First-principles data

Compound & Space group & System & Method & Result \\
\hline
Ge$_{2}$Si$_{5}$C & I$\bar{4}$ & - & PBE0 & volume 17.5 Å³ per atom \\
intermetallic Sr$_{2}$Ag$_{2}$In & - & (101)-oriented film, film thickness ~9 Å, plane indexed on the ordered lattice, Ba replacing the outermost Sr atoms & PBEsol & work function 2.43 eV \\